First-principles data

Compound; System; Functional; Remark; Result
ferroelectric Pca2_1 Hf₀.₅Zr₀.₅O₂(111) film sandwiched between Ru(0001) electrodes under short-circuit conditions; 6 cation planes thick, ordered alloy, hcp Ru strained to fit the film, abrupt single-domain model, polarization counted from cubic fluorite, with 1/2 O added for each outermost cation at its top interface; PBEsol on r²SCAN+rVV10 geometries; not checked against measurements; "difference between the polarities in the two interfaces' mean electron barrier (polarized up minus down) -0.02 eV; energy difference between the polarities (polarized up minus down) -0.51 J/m²"
FE BaTiO₃ (tetragonal, P4mm, (001) orientation) between the Ru-terminated faces of two RuAl(001) electrodes shorted together; 16 cation planes thick, ending in TiO2 below and BaO above, CsCl-type RuAl strained to fit the film, abrupt single-domain model; RPBE on r²SCAN+rVV10 geometries; "not checked against measurements; the electrode is strained by up to 5.9%; carriers spilled into the film in r2SCAN+rVV10, so barriers and fields reflect a pinned band edge, not the interface"; difference between the polarities in the two interfaces' mean electron barrier (polarized up minus down) 0.26 eV
a shorted capacitor of tetragonal (P4mm) PbTiO3 (001) between RuO2-ended SrRuO3(001) electrodes; 17 cation planes thick, ending in PbO, cubic perovskite SrRuO3 strained to fit the film, abrupt single-domain model, with Ba in place of all the outermost cations at its top interface; TASK on r²SCAN+rVV10 geometries; "not checked against measurements; carriers spilled into the film in r2SCAN+rVV10, so barriers and fields reflect a pinned band edge, not the interface; sensitive to spin; a band edge is near the Fermi level in r2SCAN+rVV10, so carriers may spill into the film"; difference between the polarities in the two interfaces' mean electron barrier (polarized up minus down) -0.49 eV
w-Al₀.₆₇Sc₀.₃₃N(0001) capacitor (Mo(110) electrodes, shorted, V = 0); 8 cation planes thick, ordered alloy with zigzag chains of the rarer cation, bcc Mo strained to fit the film, abrupt single-domain model, with 2/3 N added for each outermost cation at its top interface; r²SCAN+rVV10; "not checked against measurements; an electrode reconstructed"; "difference between the polarities in the two interfaces' mean electron barrier (polarized up minus down) -0.22 eV; energy difference between the polarities (polarized up minus down) -1.53 J/m²; voltage on the top electrode that makes both polarities equally stable (to first order) 0.72 V"
FE PbTiO₃ (tetragonal, P4mm, (001) orientation) between the Rh-terminated faces of two RhAl(001) electrodes shorted together; 16 cation planes thick, ending in TiO2 below and PbO above, CsCl-type RhAl strained to fit the film, abrupt single-domain model; LDA on r²SCAN+rVV10 geometries; "not checked against measurements; the electrode is strained by up to 7.8%; carriers spilled into the film in r2SCAN+rVV10, so barriers and fields reflect a pinned band edge, not the interface"; difference between the polarities in the two interfaces' mean electron barrier (polarized up minus down) 0.46 eV
a shorted capacitor of wurtzite Al0.67Sc0.33N (0001) between Al(111) electrodes; 8 cation planes thick, ordered alloy with zigzag chains of the rarer cation, fcc Al strained to fit the film, abrupt single-domain model, with 1/3 N removed and 1/3 O added for each outermost cation at its top interface; PBEsol on r²SCAN+rVV10 geometries; "not checked against measurements; an electrode reconstructed; a band edge may be pinned at the Fermi level"; difference between the polarities in the two interfaces' mean electron barrier (polarized up minus down) -0.27 eV
a shorted capacitor of polar (Pca21) Hf0.5Zr0.5O2 (001) between W(110) electrodes; 8 cation planes thick, ordered alloy, bcc W strained to fit the film, single domain, polarization counted from cubic fluorite, with Si in place of all the outermost cations at its top interface; TASK on r²SCAN+rVV10 geometries; "not checked against measurements; an interface reacted"; difference between the polarities in the two interfaces' mean electron barrier (polarized up minus down) -0.54 eV
ferroelectric Pca2_1 Hf₀.₅Zr₀.₅O₂(001) film sandwiched between Mo(110) electrodes under short-circuit conditions; t = 8 cation layers, cation-ordered, Mo (bcc) strained to lattice-match the film, abrupt monodomain model, P = 0 for cubic fluorite, 1/6 excess O per outermost cation site at the upper interface; RPBE on r²SCAN+rVV10 geometries; not checked against measurements; "difference between the polarities in the two interfaces' mean electron barrier (polarized up minus down) 0.10 eV; energy difference between the polarities (polarized up minus down) -0.05 J/m²"